First-principles data

compound  symmetry  case  functional  remark  result
SnO2 (tin dioxide)  -  film, in (100) orientation,, about 11 Å thick, with sulfur in place of the outermost oxygen  PBEsol  -  work function φ 5.7 eV
WMoSSe3  Cm  sheet, 1 layer  PBE+D3(BJ)  -  formation enthalpy -0.6 eV/atom
tetragonal ordered K0.5Na1.5Te  P-4m2  -  LDA  doubtful  hole conductivity effective mass (directional harmonic mean) 0.832 m_e
hafnium nickel tin half-Heusler  -  Sb replacing Sn (Sb_Sn), on 1 of 8 sublattice sites  PBE  -  lattice constant a 6.112 angstrom; ⟨d⟩ from the doped site to its 4 NNs 2.630 angstrom; per-atom volume change ΔV/V0 -0.122 %